[r²SCAN] O4 Sb1 Ta1 (space group C2/c): average electron effective mass = 0.56 m₀
[r2SCAN+rVV10] Ca3 Ge1 S4 (space group R3m): average electron effective mass = 0.26 m₀
[r²SCAN] Ga5 P4 Sb1 (space group Imm2): average electron effective mass = 0.30 m₀
[r2SCAN+rVV10] YSeI (space group Pmmn): average electron effective mass = 1.02 m₀
[r2SCAN+rVV10] In3PS2 (space group P3m1): average electron effective mass = 0.13 m₀
[r²SCAN] lithium hydrogen selenide (LiHSe) (space group Ama2): average electron effective mass = 0.47 m₀
[r2SCAN+U+rVV10] Cl6 Cr1 Mn1 Tl1 (space group F-43m): average electron effective mass = 0.65 m₀
[r²SCAN] TlY2GaS4 (space group R-3m): average electron effective mass = 1.32 m₀